## CdHg₇Te₁₀Zn₂ (space group P1)
PBEsol results
energy of mixing ΔE_mix (reference states: Cd₄ZnTe₅ and Hg₄ZnTe₅, both in space group Cm): 1.338 meV atom⁻¹